First-principles data

HISS gives a C dangling bond (backed by three Si, a C adatom over a second-layer C) near the interface of nitrided SiO2 on the polar faces of 4H-SiC (0.5 Å into the amorphous SiO2 from interface 1, the Si face, (0001), of 4H-SiC against nitrided SiO2, total charge +1, reaction: C-H + H on an anion → bare C + H2) (remark: one path at one site in one model; the bonds that change differ from those named; an end point may not be fully relaxed; the same calculation in HSE06 missed its lab check) an energy of the final state relative to the neutral dangling bond alone, H2 in the gas and a hole at the valence edge of 4H-SiC of -2.92 eV.

r²SCAN predicts that a Si dangling bond (backed by three C) near the interface of Al2O3 on 4H-SiC(0001) (0.8 Å into the 4H-SiC from interface 1, the Si face, (0001), of 4H-SiC against Al2O3, total charge +1, reaction: Si-H + H in a bond of the channel → bare Si + H2) (remark: one path at one site in one model; an end point may not be fully relaxed; the path dips below its end; the same calculation in HSE06 missed its lab check) has an energy of the final state relative to the neutral dangling bond alone, H2 in the gas and a hole at the valence edge of 4H-SiC of -1.28 eV.